Cu2Se3Si (space group Cc) (+2.25% biaxial strain in the (010) plane) was studied in HSE06, where its calculated smallest direct gap equals 1.286 eV. Within LDA, CuGdOSe (space group P4/nmm) is found to have a net magnetic moment of 1.75 μB/atom.